Simulation summary

DFT (r2SCAN) gives Fe3Ni2(110) (I4/mmm) (5.3 Å thick layer) a density of states within about 0.2 eV of the Fermi level of 1.034 states/eV per atom, a spin polarisation near the Fermi level of -67.07 % and a largest spin moment on one atom of 3.187 μB. DFT-PBE gives Si3CGe2(100) (I-4m2) (3.6 Å thick layer) an electron affinity of 4.08 eV. DFT (r2SCAN) gives a neutral missing Ti atom (V(Ti)) (site 1 of 2) in BaSr2Ti3O9 (P-3m1) (pure-element reservoirs, 30-atom supercell) a defect formation energy of 15.84 eV. DFT-PBEsol gives TiNbAlC (P-6m2) (+0.5% biaxial strain in the (0001) plane) a lattice constant a of 3.065 Å and a lattice constant c of 13.76 Å. PET-OMAD-S (machine-learned potential) gives the (110) surface of chalcopyrite AgGaS2 (I-42d) (4.0 Å film) a surface energy of 0.36 J/m². DFT-PBE gives a Cl atom occupying an O lattice site (Cl(O)) in Na2MgC2O6 (R-3) (substituted fraction x = 1/24) (remark: doubtful: the cell isn't fully relaxed) a net spin moment of the cell of 1 μB and a largest spin moment on one atom of 0.168 μB. DFT-PBE gives O substituting for C (next to 6 Nb) in ZrNb3C4 (R-3m) (1 in 16) a density of states within about 0.4 eV of the Fermi level of 0.298 states/eV per atom. DFT-PBEsol gives the (11-20) surface of AgCuAl2 (P-6m2) (5.7 Å film) a computed band gap of 0.00 eV. DFT-PBEsol gives the (11-20) surface of Ga2AlAsSb2 (P3m1) (6.4 Å film) (remark: doubtful: the gap is so narrow that the bands may be crossed or inverted) a computed band gap of 0.03 eV. DFT-PBEsol gives a freestanding sheet of BiSb3Se2Te4 an electron affinity of 4.58 eV. DFT (LDA) predicts that the (001) surface of α-MoSi2 (I4/mmm) (15.7 Å film) has a density of states within about 0.2 eV of the Fermi level of 0.258 states/eV per atom. RPBE predicts that the (11-20) surface of CdSnAs2 (R-3m) (6.0 Å film) has a density of states within about 0.2 eV of the Fermi level of 0.738 states/eV per atom. PBE+D3 gives a Cl atom occupying a Te lattice site (Cl(Te)) (site 2 of 4) in ordered In0.25Ga0.75Te (P3m1) (dopant: Cl, 25%) (remark: doubtful: the moment doesn't fit the electron count, so bands are partly filled on this k-mesh) a net spin moment of the cell of 0.719 μB and a largest spin moment on one atom of 0.290 μB. SevenNet-l3i5+D3(BJ) (machine-learned potential) gives a Ge atom occupying an In lattice site (Ge(In)) in LiInBr2I2 (P2/m) (substituted fraction x = 1/4) a substitution energy of 1.11 eV. SevenNet-0 (machine-learned potential) predicts that a neutral missing Si atom (V(Si)) (next to 4 Sn) in ordered Sn0.6Si0.4 (R-3m) (tin-rich, 30 atoms/cell) has a defect formation energy of 0.19 eV. DFT (LDA) predicts that MnZn(110) (Pm-3m) (8.3 Å thick layer) has a density of states within about 0.2 eV of the Fermi level of 1.019 states/eV per atom, a spin polarisation near the Fermi level of -60.13 % and a largest spin moment on one atom of 3.078 μB. PBE0@PBE predicts that a neutral missing O atom (V(O)) (next to 3 Mg and 3 Zn) in Mg5Zn2O7 (C2/m) (supercell size: 56 atoms) has a computed widest gap near the Fermi level of 4.072 eV and a computed gap between filled and empty levels of 4.072 eV. HSE06@PBE gives LiBiSeTe (Pmn2_1) a computed band gap of 1.19 eV. DFT (r2SCAN) predicts that rutile-type CaBr2(001) (4.4 Å thick layer) has a surface energy of 0.25 J/m². DFT-PBE predicts that MgHf2N3I (P4/mmm) has a lattice constant a of 3.174 Å, a lattice constant c of 10.61 Å, a density of 8.543 g/cm³, a mean distance to the nearest neighbour of 2.300 Å and a shortest distance between two atoms of 2.114 Å. DFT-PBE predicts that a sheet of Y2C2IBr has a density of states within about 0.4 eV of the Fermi level of 0.270 states/eV per atom. DFT-PBEsol predicts that ordered Zr0.5Ti0.5N(110) (P4/mmm) (4.5 Å thick layer) has a density of states within about 0.2 eV of the Fermi level of 0.419 states/eV per atom. DFT-PBEsol predicts that a neutral missing O atom (V(O)) (site 1 of 5) in K2TaNbO6 (Pm) (pure-element reservoirs, 30-atom supercell) has a defect formation energy of 5.77 eV. TPSS predicts that Sn substituting for Si (site 4 of 4) in Hf2TiMoSi4 (Pm) (1 in 16) has a density of states within about 0.4 eV of the Fermi level of 0.549 states/eV per atom.